{"compound": "NiPt2I9", "space_group": "P321, trigonal", "method": "r2SCAN", "remark": "doubtful: it includes the strain energy of another functional's geometry", "energy of mixing from PtI3 and NiI3 in the P321 structure [meV/atom]": -30.15}
{"compound": "Ni2PtI9", "space_group": "P3, trigonal", "method": "r2SCAN", "remark": "doubtful: it includes the strain energy of another functional's geometry", "energy of mixing from PtI3 and NiI3 in the P321 structure [meV/atom]": -20.49}